| Formula | Symmetry | Case | Theory | Remark | Result |
|---|---|---|---|---|---|
| L12 Fe3Ge | - | (110) facet, half a plane of Fe termination above FeGe | r²SCAN | - | out-of-plane displacement of outer iron atoms (positive away from the slab centre) -0.23 Å |
| trigonal Sc2CF2 | P-3m1, #164 | H interstitial | DD-RSH-CAM | - | (+/-) charge transition level above the VBM 1.86 eV; (+/-) charge transition level below the CBM 0.35 eV |
| BaNd2Mn2O7 | I4/mmm | Ba and Nd on each other's sites, charge: 0 | r²SCAN+U | - | swap energy ΔE_swap for two nearby atoms 0.96 eV |
| orthorhombic BePd3 | Cmcm, #63 | (021) facet, Pd termination above Pd and Be | r²SCAN | - | direction-averaged surface stress (tensile positive) 3.2 N/m |
| MgO | - | Cr diffusing interstitially, +1 charge state, unpaired electrons: 5 | r²SCAN | - | 3D migration energy barrier Em 0.43 eV |
| ZnSe | - | Al substituting for Zn adjacent to a vacant Se site | HSE06 | the host may rearrange around Al_Zn–v_Se(0); the host may rearrange around Al_Zn–v_Se(-1) | metastable (0/-) charge transition level above the VBM 1.73 eV; metastable (0/-) charge transition level below the CBM 0.69 eV |
| brannerite-type MgV2O6 | C2/m | Mg vacancy | r²SCAN with HSE06 band edges | - | number of unpaired electrons in the +4 charge state 0.00; number of unpaired electrons in the +3 charge state 1; number of unpaired electrons in the +2 charge state 2; number of unpaired electrons in the +1 charge state 1; number of unpaired electrons in the 0 charge state 0.00; number of unpaired electrons in the -2 charge state 0.00 |
| Ca3SeS2 | P-3m1 | interstitial Ca | r²SCAN with HSE06 band edges | further charges may be stable | (2+/+) charge transition level above the VBM 2.92 eV; (2+/+) charge transition level below the CBM 0.19 eV; (+/0) charge transition level above the VBM 3.06 eV; (+/0) charge transition level below the CBM 0.05 eV |
| monoclinic Zn4Cu2Sr9O14 | C2/m, #12 | Cu-on-Zn antisite, 4i site at (0.4, 0, 0.46), under the growth conditions most favorable for the defect | r²SCAN with HSE06 band edges | further charges may be stable | formation energy with the Fermi level at midgap 0.72 eV |
| cubic BAs | F-43m | interstitial As, in the growth that favours it most | r²SCAN with HSE06 band edges | - | formation energy with the Fermi level at midgap 8.28 eV |
| 4H-SiC | P6_3mc, #186 | Al substituting for Si adjacent to the O interstitial | HSE06 | - | total magnetisation (charge state +1) 0 μ_B; total magnetisation (charge state 0) 1 μ_B; total magnetisation (charge state -1) 0 μ_B; total magnetisation (charge state -3) 0 μ_B |
| triclinic C2H8NNaO6P2 | P-1, #2 | Cl substituting for O, 2i Wyckoff site with reduced coordinates (0.24, 0.47, 0.63) | r²SCAN+rVV10 with HSE06 band edges | - | E_ZPL (hole capture, initial charge -1) 4.10 eV; lattice relaxation energy for hole capture by the -1 charge state 1.75 eV; mean energy of the phonons coupled to hole capture by a centre of charge -1 87 meV; classical barrier for nonradiative hole capture in charge state -1 0.79 eV; luminescence band maximum for radiative capture of a hole by the defect with charge -1 2.35 eV; free-to-bound emission linewidth at room temperature (hole capture in charge state -1) 0.95 eV |